{"formula": "Mo(110), with half a layer of O in threefold hollows (2×1)", "case": "C atom (in C8H8O2Ru; bonded to O and Ru, and to 3 Mo of the surface) of reacted tricarbonyl(1,3-cyclohexadiene)ruthenium (split into C8H8O2Ru (on Mo and O) and CO (on Mo)), coverage 0.89 per nm²", "xc": "r2SCAN ΔSCF on r2SCAN+rVV10 geometries", "remark": "not checked against measurements; other products may be lower", "core-level C 1s binding-energy shift (relative to C bonded to O and Ru in gaseous Ru(chd)(CO)3, after adding the adsorbate-free surface's work function) [eV]": -2.71, "initial-state part of the C 1s shift (relative to C bonded to O and Ru in gaseous Ru(chd)(CO)3, after adding the adsorbate-free surface's work function) [eV]": 0.70, "final-state (screening) part of the C 1s shift (relative to C bonded to O and Ru in gaseous Ru(chd)(CO)3, after adding the adsorbate-free surface's work function) [eV]": -3.41}
{"formula": "aminated (001)-oriented monoclinic HfO2 with surface densities of 3.8 nm⁻² for bridging NH2 and 3.8 nm⁻² for bridging OH", "case": "C atom (bonded to 2 O and C, and to N of the surface) of intact adsorbed acetic acid, adsorption density 0.95 nm⁻²", "xc": "r2SCAN ΔSCF on r2SCAN+rVV10 geometries", "remark": "not checked against measurements; the surface is metastable, as it has a lower form; at best metastable, as a reacted form is lower; a bond of the surface opens", "ΔBE(C 1s) vs. C bonded to 2 O and C in AcOH(g) [eV]": -1.66, "C 1s BE shift due to initial-state effects (ref. C bound to 2 O and C in AcOH vapour) [eV]": 0.34, "core-hole screening contribution to the C 1s binding energy shift with respect to C bound to 2 O and another C in gaseous AcOH [eV]": -2.00}
{"formula": "SiO2 on 4H-SiC(0001) and (000-1)", "case": "C atom (bonded to 3 Si at 1.78 to 1.79 Å; 0.0 Å from the defect's centre; 0.8 Å into the 4H-SiC from the interface at the C face (000-1) of 4H-SiC) at a C dangling bond (backed by three Si) (charge -1; 0.8 Å into the 4H-SiC from the interface at the C face (000-1) of 4H-SiC) in a stack", "xc": "r2SCAN ΔSCF on HSE06 geometries", "remark": "atoms' shifts narrowly missed their lab check; one small model of the interface", "C 1s binding energy shift with respect to the average in the interior of defect-free 4H-SiC [eV]": -2.18}
{"formula": "pristine Ru(0001)", "case": "C atom (bonded to 3 H and N; one of 2 alike) of intact adsorbed 1,3-dimethylimidazol-2-ylidene, adsorption density 0.99 nm⁻²", "xc": "r2SCAN ΔSCF on r2SCAN+rVV10 geometries", "remark": "not checked against measurements", "core-level C 1s binding-energy shift (relative to C bonded to 3 H and N in gaseous IMe, after adding the adsorbate-free surface's work function) [eV]": -0.74, "initial-state part of the C 1s shift (relative to C bonded to 3 H and N in gaseous IMe, after adding the adsorbate-free surface's work function) [eV]": 1.75, "final-state (screening) part of the C 1s shift (relative to C bonded to 3 H and N in gaseous IMe, after adding the adsorbate-free surface's work function) [eV]": -2.49}
{"formula": "dried amorphous SiO2, with strained, exposed Si and 1.4 free OH per nm²", "case": "C atom (in C6H10; bonded to 2 C, and to Si of the surface) of reacted 3-hexyne (inserted into a surface Si-O bond), coverage 0.69 per nm²", "xc": "HSE06 ΔSCF on r2SCAN+rVV10 geometries", "remark": "not checked against measurements; one small patch, and a learned potential made the glass; the surface is metastable, as it has a lower form; other products may be lower", "core-level C 1s binding-energy shift (relative to C bonded to 2 C in gaseous hexyne) [eV]": -0.51}
{"formula": "hydroxylated α-Al2O3(0001), with 15.3 bridging OH per nm²", "case": "C atom (in C4H10AlO; bonded to 3 H and Al) of the adsorbed product of the step O-H* + AlMe2(OiPr) → O-AlMe(OiPr)* + CH4, coverage 0.73 per nm²", "xc": "HSE06 ΔSCF on r2SCAN+rVV10 geometries", "remark": "not checked against measurements; the product may have lower forms", "C 1s XPS chemical shift vs. gas-phase DMAI (its C bonded to 3 H and Al) [eV]": -2.11}
{"formula": "bare TiN(100) surface", "case": "C atom (bonded to 3 H and O) of intact adsorbed SiMe3(OMe), adsorption density 0.86 nm⁻²", "xc": "RPBE ΔSCF on r2SCAN+rVV10 geometries", "remark": "not checked against measurements; the hole is probably overscreened in this small cell", "core-level C 1s binding-energy shift (relative to C bonded to 3 H and O in gaseous SiMe3(OMe), after adding the adsorbate-free surface's work function) [eV]": -1.80}
{"formula": "(111) surface of iridium with 25% of its fcc hollows occupied by oxygen in a 2×2 superstructure", "case": "C atom (bonded to H and 2 O) of intact adsorbed HCOOH, adsorption density 0.98 nm⁻²", "xc": "r2SCAN ΔSCF on r2SCAN+rVV10 geometries", "remark": "not checked against measurements", "E_B(C 1s) + φ(adsorbate-free surface) − E_B(C 1s of gaseous HCOOH, site bonded to H and 2 O) [eV]": -2.45, "initial-state part of the C 1s shift (relative to C bonded to H and 2 O in gaseous HCOOH, after adding the adsorbate-free surface's work function) [eV]": 1.61, "final-state (screening) part of the C 1s shift (relative to C bonded to H and 2 O in gaseous HCOOH, after adding the adsorbate-free surface's work function) [eV]": -4.06}
{"formula": "bare RuAl(110) surface", "case": "C atom (bonded to 3 H and C; one of 2 alike) of intact adsorbed acetone, adsorption density 1.00 nm⁻²", "xc": "RPBE ΔSCF on r2SCAN+rVV10 geometries", "remark": "not checked against measurements", "core-level C 1s binding-energy shift (relative to C bonded to 3 H and C in gaseous acetone, after adding the adsorbate-free surface's work function) [eV]": -1.94}
{"formula": "H-terminated Si0.5Ge0.5(100)-(2×1) (one H per dimer atom)", "case": "C atom (in C3H7O2; bonded to 2 H and 2 C) of reacted EtCOOH (turned into C3H7O2 (with H from the slab, on Si)), adsorption density 0.82 nm⁻²", "xc": "HSE06 ΔSCF on r2SCAN+rVV10 geometries", "remark": "not checked against measurements; one random arrangement of the alloy; other products may be lower", "core-level C 1s binding-energy shift (relative to C bonded to 2 H and 2 C in gaseous EtCOOH) [eV]": -1.58}
{"formula": "pristine W(110)", "case": "C atom (in C2H4O; bonded to 3 H and C, and to W of the surface) of reacted acetic acid (split into C2H4O (on W) and O (on W)), adsorption density 0.88 nm⁻²", "xc": "RPBE ΔSCF on r2SCAN+rVV10 geometries", "remark": "not checked against measurements; other products may be lower", "binding-energy shift ΔE_B of the C 1s level from that of C bound to 3 H and one C in gaseous AcOH after addition of the adsorbate-free surface's work function φ [eV]": -1.94}
{"formula": "2×1-reconstructed Si(100) slab with both atoms of every dimer singly H-terminated", "case": "C atom (in C3H8N; bonded to 3 H and N) of the adsorbed product of the step Si-H* + Hf(NEtMe)4 → Si-NEtMe* + HfH(NEtMe)3, adsorption density 0.85 nm⁻²", "xc": "r2SCAN ΔSCF on r2SCAN+rVV10 geometries", "remark": "not checked against measurements; the product may have lower forms", "binding-energy offset of the C 1s photoemission line from that of C bonded to one N and 3 H in Hf(NMeEt)4 gas [eV]": -0.52, "C 1s initial-state shift vs. C bonded to 3 H and N in TEMAHf vapor [eV]": 0.63, "C 1s BE shift due to core-hole screening, relative to C coordinated by 3 H and N in gas-phase TEMAH [eV]": -1.15}
{"formula": "pristine Co(0001)", "case": "C atom (bonded to 3 H and C) of intact adsorbed MeCHO, adsorption density 1.19 nm⁻²", "xc": "r2SCAN ΔSCF on r2SCAN+rVV10 geometries", "remark": "not checked against measurements", "core-level C 1s binding-energy shift (relative to C bonded to 3 H and C in gaseous MeCHO, after adding the adsorbate-free surface's work function) [eV]": -1.94, "initial-state part of the C 1s shift (relative to C bonded to 3 H and C in gaseous MeCHO, after adding the adsorbate-free surface's work function) [eV]": 0.66, "final-state (screening) part of the C 1s shift (relative to C bonded to 3 H and C in gaseous MeCHO, after adding the adsorbate-free surface's work function) [eV]": -2.60}
{"formula": "pristine Cu(111)", "case": "C atom (bonded to 2 H and 2 C; one of 2 alike) of intact adsorbed tricarbonyl(1,3-cyclohexadiene)ruthenium, adsorption density 1.14 nm⁻²", "xc": "PBEsol ΔSCF on r2SCAN+rVV10 geometries", "remark": "not checked against measurements; at best metastable, as a reacted form is lower; the hole is probably overscreened in this small cell; a charge-transfer final state, so the main line may lie higher", "core-level C 1s binding-energy shift (relative to C bonded to 2 H and 2 C in gaseous Ru(chd)(CO)3, after adding the adsorbate-free surface's work function) [eV]": -0.45}
{"formula": "bare CoSi2(111), ending in a Si-Co-Si trilayer", "case": "C atom (bonded to 3 H and C; one of 2 alike) of intact adsorbed HNEt2, coverage 0.91 per nm²", "xc": "r2SCAN ΔSCF on r2SCAN+rVV10 geometries", "remark": "not checked against measurements; the hole is probably overscreened in this small cell", "core-level C 1s binding-energy shift (relative to C bonded to 3 H and C in gaseous HNEt2, after adding the adsorbate-free surface's work function) [eV]": 0.05, "final-state (screening) part of the C 1s shift (relative to C bonded to 3 H and C in gaseous HNEt2, after adding the adsorbate-free surface's work function) [eV]": -1.75}